Computed values

| Crystal | Space group | Method | DOS near EF (about ±0.2 eV) [states/eV per atom] | Mean magnitude of the group velocity on the Fermi surface [10⁵ m/s] |
|---|---|---|---|---|
| AuCdSn2 | P-3m1 | WC | 0.347 | 8.570 |